1. NbPt3Si in C2/m, #12: DFT (r2SCAN) density ρ 15.27 g/cm³, decomposition energy ΔEd (compound minus competing phases) 214 meV/atom, E_coh 6.20 eV/atom, density of states at the Fermi energy 0.51 per eV per atom
2. Ba2La2NiAs4 in Pm, #6: DFT (r2SCAN) net magnetic moment μ 0.0 μB per atom
3. chromium sesquioxide in P6_322, #182: r2SCAN+U heat of formation -2.3 eV/atom; vs experiment: Cr2O3 (R-3c): formation enthalpy -1139.7 kJ/mol, or -2.3624 eV/atom (298 K)
4. (11-20) ZrTiMn3Si surface in P6_3mc, #186: DFT (r2SCAN) surface energy 2.0 J/m²
5. ZnAl2SnO5 in Pca2_1, #29: r2SCAN+rVV10 density ρ 5.27 g/cm³, decomposition energy ΔEd (compound minus competing phases) 92 meV/atom, E_coh 5.51 eV/atom
6. FeMoO4 in Pnc2: r2SCAN+U bulk modulus 197 GPa
7. YCuNiS4 in Pnma: r2SCAN+rVV10 V/N 19 Å^3/atom
8. Mg2HfSnO6 in R3, #146: r2SCAN+U+rVV10 heat of formation -2.9 eV/atom